Computed values

We ran PBE on BaSrHfSnO6 [P42/m] and found that its highest zone-centre vibration of the computed cell is 760.1 cm⁻¹ and its energy relative to the I-4 order is 0.955 meV/atom.
We ran PBEsol on rock-salt ZnO and found that its highest zone-centre vibration of the computed cell is 500.8 cm⁻¹.
When Mn₂AuAl [P4/mmm] is calculated with MACE-MPA-0 (machine-learned potential), the highest zone-centre vibration of the computed cell is 244.7 cm⁻¹.
We ran CHGNet 0.3.0 (machine-learned potential) on WMoS3O [Imma] and found that its highest zone-centre vibration of the computed cell is 471.8 cm⁻¹.
We ran MACE-MPA-0 (machine-learned potential) on CoFe₃ [C2/m] and found that its highest zone-centre vibration of the computed cell is 228.0 cm⁻¹.
We ran MACE-MPA-0 (machine-learned potential) on Co [Fm-3m] and found that its highest zone-centre vibration of the computed cell is 230.3 cm⁻¹.
When ordered InP₀.₂₅As₀.₅Sb₀.₂₅ [Aem2] is calculated with GFN1-xTB (tight binding), the highest zone-centre vibration of the computed cell is 321.4 cm⁻¹ and the energy relative to the Pmm2 order is -3.159 meV/atom.
When ordered Sr₃Si₀.₅Ge₀.₅O [Pmma] (Pmma order with 67% unlike pairs) is calculated with MACE-MPA-0 (machine-learned potential), the highest zone-centre vibration of the computed cell is 319.7 cm⁻¹ and the energy relative to the Imm2 order is 0.400 meV/atom.
We ran PBE on face-centered cubic Pt and found that its highest zone-centre vibration of the computed cell is 180.5 cm⁻¹.
When MgHg₂CoO₄ [Cm] is calculated with SevenNet-l3i5 (machine-learned potential), the highest zone-centre vibration of the computed cell is 544.1 cm⁻¹.
We ran MACE-MPA-0 (machine-learned potential) on Ag₂S [P4₃2₁2] and found that its highest zone-centre vibration of the computed cell is 229.5 cm⁻¹.
We ran SevenNet-l3i5 (machine-learned potential) on NaFeBr₄ [P4/mmm] and found that its highest zone-centre vibration of the computed cell is 215.4 cm⁻¹.